At the r2SCAN meta-GGA level, an In atom (with a share of the trapped electrons; neighbours O at 2.08, 2.09 and 2.13 Å; nearest metal In at 2.81 Å; 4.34 Å from the defect) at interstitial H (charge -1; as a hydroxyl; nearest metals Zn at 2.3 Å, In at 2.5 Å, In at 2.6 Å, In at 3.0 Å and Ga at 3.5 Å) in amorphous InGaZnO4 of low density (5.53 g/cm³) (remark: not checked against measurements; a learned potential made the glass; metals trap two of the electrons, and in HSE06 such forms are almost never as stable as charge +1; includes a lasting rearrangement of the glass; without the cell's charged background, about 0.2 eV higher per unit of positive charge; with the core hole its sign may differ) shows an initial-state ΔBE(In 1s) vs. the In mean in the defect-free film of -0.10 eV and an In 1s binding energy shift in the initial-state approximation, relative to the same atom without the defect of 0.17 eV.